Simulation summary

| Formula | Symmetry | Case | Method | Remark | Result |
|---|---|---|---|---|---|
| Ti2ZrNi | P4/mmm | - | hybrid DFT (HSE06) | - | volume 16.5 Å³ per atom |
| Rb5AgC2O6F2 | Pm | - | HISS+SOC | - | volume 18.6 Å³ per atom |
| Cd5ZnSeS3Te2 | Cm | -2% biaxial strain in the (010) plane | r2SCAN+D4 | - | energy relative to the unstrained cell 5.113 meV/atom; mean in-plane stress, positive in tension -1.434 GPa |
| tetragonal Cd-Pt-Ag compound Cd2PtAg | P4/mmm | - | DFT-PBEsol | doubtful | mean Fermi velocity 8.876 10⁵ m/s |
| NbW3S2Se6 | P3m1 | - | vdW-DF3-opt2 | - | volume 20.2 Å³ per atom |
| triclinic AlGaMgSe2STe | P1 | - | hybrid DFT (HSE06) | - | formation energy -0.96 eV per atom |
| ZrHf2C2 | Immm | - | r2SCAN+D3(BJ) | - | formation energy -0.92 eV per atom |
| monoclinic Sb2O2Se | P2_1/m | - | DD-RSH-CAM | - | computed band gap 2.91 eV |